Simulation summary

Na2MgSnTe4 in C2
functional: DD-r2SCANH with spin-orbit coupling
calculated electronic band gap: 1.85 eV

Sc<sub>4</sub>GeSe<sub>2</sub>(001) surface in Cmcm, No. 63
functional: r2SCAN
specific surface energy: 0.85 J/m2

Sr2OTe in P4/nmm, (001) surface
functional: r2SCAN+rVV10
VBM depth below vacuum: 4.50 eV

SrCaYBiO<sub>6</sub> in P-1, No. 2
functional: a photodiode's simulation (drift-diffusion, with HSE06's gap and AMSET on r2SCAN's bands)
remark: for evenly absorbed light, since the calculation absorbs none
photodetector bandwidth: 0.22 GHz
saturation current density J<sub>sat</sub>: 112.8 A/cm²

B3 calcium telluride
functional: r2SCAN+rVV10
K<sub>0</sub>: 28 GPa
observed: CaTe (NaCl type, Fm-3m): bulk modulus = 42 GPa (mean cation polyhedral modulus, equals crystal's by symmetry)

CuSbS<sub>3</sub> in R-3, No. 148
functional: HSE06+D3
calculated minimum direct band gap: 1.10 eV
mass per unit volume: 4.79 g cm⁻³
signed distance to the hull of all other phases (positive above): 43 meV/atom

MgPt<sub>5</sub>P in P4/mmm, No. 123
functional: time-dependent LDA
main EELS peak energy (TDDFT): 27.6 eV

Nb<sub>4</sub>Co<sub>4</sub>Si<sub>7</sub>(211) surface in I4/mmm, No. 139, spin-restricted
functional: r2SCAN
specific surface energy: 2.40 J/m2

zinc-blende GeC in F-43m
functional: r2SCAN
formation enthalpy: 0.37 eV atom⁻¹

In2GeTe in I-42d, start: HSE06
functional: G0W0@HSE06
lowest direct QP gap from one-shot GW starting from HSE06: 0.60 eV
difference between the lowest direct and fundamental band gaps (E<sub>dir</sub> − E<sub>g</sub>) from G₀W₀ on top of HSE06: 0.00 eV

Ti4ON in P2/m
functional: r2SCAN
r2SCAN resistivity of a square wire of width 8 nm at 300 K: 32.5 uOhm cm

BaMgTe2 in Pnma
functional: r2SCAN+rVV10, from the elastic constants
longitudinal elastic wave velocity of the polycrystalline aggregate: 3.44 km/s
polycrystalline transverse sound velocity: 1.94 km/s
Debye temperature θ<sub>D</sub> calculated from elastic constants: 196 K

Nd<sub>2</sub>PbO in I-42d, No. 122, temperature: 300, grain: 20
functional: Boltzmann equation in r2SCAN
remark: without scattering by electrons
BTE-calculated mean phonon thermal conductivity κ<sub>ph</sub> at 300 K using the r²SCAN functional: 0.81 W m⁻¹ K⁻¹
minimum over directions of the lattice thermal conductivity κ<sub>l</sub> at 300 K from r2SCAN Boltzmann transport: 0.64 W m⁻¹ K⁻¹
max-to-min anisotropy ratio of the phonon thermal conductivity at 300 K from r²SCAN BTE calculations: 1.40
isotropically averaged lattice contribution to the thermal conductivity for a crystallite size of 20 nm at 300 K (DFT, r2SCAN): 0.587 W m⁻¹ K⁻¹

TaPd3 in Pm-3m
functional: r2SCAN
Fermi velocity (RMS average): 2.74 10⁵ m/s
plasma frequency for light polarized along a: 4.14 eV
unscreened plasma frequency along b: 4.14 eV
plasma frequency ω<sub>p</sub> along c: 4.14 eV

Sc<sub>3</sub>Ni<sub>2</sub>Zn<sub>3</sub> in Cmcm, No. 63
functional: r2SCAN
mass per unit volume: 5.66 g cm⁻³
signed distance to the hull of all other phases (positive above): 69 meV/atom
atomisation energy per atom: 3.62 eV atom⁻¹
density of states at the Fermi level: 0.66 per eV per atom

Cu2CdSiTe2Se2 in C2, temperature: 600, bands: hse06, carriers: electrons, doping: 19
functional: r2SCAN's bands fitted to HSE06's (with spin-orbit coupling)
E<sub>CBM</sub> − E<sub>VBM</sub> of the bands used (HSE06+SOC): 1.23 eV

Fe<sub>5</sub>B<sub>3</sub> in I4/mcm, No. 140
functional: r2SCAN
net magnetic moment μ: 1.45 Bohr magnetons per atom

SrPd4As2 in Cmmm
functional: r2SCAN
formation enthalpy: -0.67 eV atom⁻¹

MAX-phase Ti<sub>2</sub>AlN
functional: r2SCAN
electron-phonon resistivity at 300 K: 17.9 uOhm cm
observed: resistivity = 25 μΩ cm (300 K, residual resistivity ratio 8.6)

Sr<sub>2</sub>InF<sub>7</sub> in P2<sub>1</sub>/c, No. 14
functional: HSE06, on the structure from r2SCAN, of the electrons alone, at long wavelengths
HSE06 birefringence: 0.008
index of refraction calculated with HSE06: 1.504

Cs<sub>2</sub>Pt<sub>3</sub>Se<sub>4</sub> in Fmmm, No. 69
functional: r2SCAN+rVV10
net magnetic moment μ: 0.00 Bohr magnetons per atom

MgHgZn<sub>2</sub>S<sub>4</sub>(001) surface in I-42m, No. 121
functional: r2SCAN+rVV10
specific surface energy: 0.82 J/m2

Cu2MoO5 in C2/m
functional: HSE06, on the structure from r2SCAN, of the electrons alone, at long wavelengths
linear birefringence: 0.169
refraction index: 2.014

ScVO<sub>2</sub>(SeO<sub>3</sub>)<sub>2</sub> in P2<sub>1</sub>/c, No. 14
functional: r2SCAN's bands fitted to HSE06's (with spin-orbit coupling)
E<sub>CBM</sub> − E<sub>VBM</sub> of the bands used (HSE06+SOC): 4.06 eV